DFT-r2SCAN gives MgTi2Ir2 (P4/mbm) a nearest neighbours (Ti–Ir) of 2.61 Å and a nearest neighbours (Mg–Ir) of 2.87 Å.
DFT-r2SCAN predicts that Ca2Fe2P2N (C2/m) has an energy of formation of -1.0 eV/atom.
DFT-r2SCAN gives K2PbSc2O6 (C2/m) an electrons per atom (filled shells, K 3p) of 6.0, a band centre from the valence band top (filled shells, K 3p) of -11.78 eV, an electrons per atom (filled shells, Pb 6s) of 0.9, a band centre from the valence band top (filled shells, Pb 6s) of -6.37 eV, an electrons per atom (filled shells, Pb 6p) of 0.9 and a band centre from the valence band top (filled shells, Pb 6p) of -2.83 eV.
DFT-r2SCAN gives Na3Cr2NpSe6 (C2/m) a net moment of 0.8 μB/atom.